First-principles data

Zr3Nb2MoN6 (P-6m2), O substituting for N (site 2 of 3), 16.7% O
functional: rev-vdW-DF2
near-Fermi-level density of states (DOS, window half-width ≈ 0.4 eV): 0.395 states/eV per atom

Pt5Pd7Nb4 (No. 8)
functional: optB88-vdW
near-Fermi-level density of states (DOS, window half-width ≈ 0.4 eV): 0.557 states/eV per atom

BiAg4Sb (No. 216), Bi-site Si, 1 out of 4
functional: HSE06
near-Fermi-level density of states (DOS, window half-width ≈ 0.4 eV): 0.359 states/eV per atom

Ga3ZnZr2 (No. 166), neutral vacant Zr site, 24-atom supercell
functional: HSE06
near-Fermi-level density of states (DOS, window half-width ≈ 0.4 eV): 0.338 states/eV per atom

NiPd4Mg5 (No. 123)
functional: r²SCAN+rVV10
near-Fermi-level density of states (DOS, window half-width ≈ 0.4 eV): 0.334 states/eV per atom

Al4Ga3AgCa2 (No. 115), neutral interstitial Al, 30-atom supercell
functional: r²SCAN+SOC
near-Fermi-level density of states (DOS, window half-width ≈ 0.4 eV): 0.238 states/eV per atom

SnMn3 (No. 194), Sn-site As, 1 out of 6
functional: r2SCAN
remark: doubtful: the cells may be in different spin or electronic states, so their differences needn't come from the stated change
near-Fermi-level density of states (DOS, window half-width ≈ 0.4 eV): 0.869 states/eV per atom
spin polarization near E_F: -6.57 %
cell spin magnetic moment: 37.69 μB
largest local magnetic moment (spin contribution): 2.416 μB

MnP-type platinum silicide, Pt-site Zr, 6.25% Zr substitution
functional: PBEsol
near-Fermi-level density of states (DOS, window half-width ≈ 0.4 eV): 0.294 states/eV per atom

SnNi3 (No. 139), Sn-site Al, 1 out of 8
functional: r2SCAN
near-Fermi-level density of states (DOS, window half-width ≈ 0.4 eV): 0.926 states/eV per atom

MnFePt2Ni12 (P4/mmm)
functional: r2SCAN
near-Fermi-level density of states (DOS, window half-width ≈ 0.4 eV): 0.951 states/eV per atom
largest local magnetic moment (spin contribution): 3.660 μB

CuZr4Mg (No. 123), Mg-site Ca, 1 out of 4
functional: r²SCAN+SOC
near-Fermi-level density of states (DOS, window half-width ≈ 0.4 eV): 0.803 states/eV per atom

YLa3Sb4 (No. 65), neutral vacant La site (site 1 of 2), 32-atom supercell
functional: PBEsol
near-Fermi-level density of states (DOS, window half-width ≈ 0.4 eV): 0.467 states/eV per atom

CrNb5CN5 (No. 6), Nb-site Ta (site 2 of 5), 1 out of 10
functional: HSE06
remark: not the ground state
near-Fermi-level density of states (DOS, window half-width ≈ 0.4 eV): 0.297 states/eV per atom
spin polarization near E_F: 5.06 %
cell spin magnetic moment: 6.081 μB
largest local magnetic moment (spin contribution): 2.864 μB

Sn3GaMg4Ba2 (No. 21), Mg-site Zn (site 2 of 3), 1 out of 12
functional: r²SCAN+SOC
near-Fermi-level density of states (DOS, window half-width ≈ 0.4 eV): 0.323 states/eV per atom

Cu2MgO3 (No. 59), Mg-site P, 25% P substitution
functional: r2SCAN
near-Fermi-level density of states (DOS, window half-width ≈ 0.4 eV): 0.484 states/eV per atom

Pt13Ag3 (Amm2), neutral Ag vacancy (next to 2 Ag and 10 Pt), 32-atom cell
functional: GAM
near-Fermi-level density of states (DOS, window half-width ≈ 0.4 eV): 1.261 states/eV per atom

L12 Fe3Pt (Pm-3m), Ni substituting for Fe, 1 in 24
functional: BEEF-vdW
near-Fermi-level density of states (DOS, window half-width ≈ 0.4 eV): 1.055 states/eV per atom
spin polarization near E_F: -44.94 %
largest local magnetic moment (spin contribution): 2.682 μB

La2AgBi (P4/mmm), neutral Ag-on-Bi antisite, 32-atom cell
functional: r²SCAN+SOC
near-Fermi-level density of states (DOS, window half-width ≈ 0.4 eV): 0.905 states/eV per atom

Ga2CuInO4 (No. 12)
functional: HSE06
near-Fermi-level density of states (DOS, window half-width ≈ 0.4 eV): 0.052 states/eV per atom

In2Cu3PdZr2 (No. 115), In-site Sn, 1 out of 8
functional: PBEsol
near-Fermi-level density of states (DOS, window half-width ≈ 0.4 eV): 0.285 states/eV per atom

InPdTi6 (No. 200), Pd-site Au, 1 out of 4
functional: PBEsol
near-Fermi-level density of states (DOS, window half-width ≈ 0.4 eV): 1.223 states/eV per atom

InPt6W (No. 123)
functional: AM05
near-Fermi-level density of states (DOS, window half-width ≈ 0.4 eV): 0.653 states/eV per atom

Ti5Ru4Ga (P4/mmm), Sn substituting for Ga, 1 in 4
functional: HSE06
near-Fermi-level density of states (DOS, window half-width ≈ 0.4 eV): 0.380 states/eV per atom

In2AgBa2 (No. 12), In-site Mg (3-fold site), 1 out of 12
functional: r2SCAN
near-Fermi-level density of states (DOS, window half-width ≈ 0.4 eV): 0.551 states/eV per atom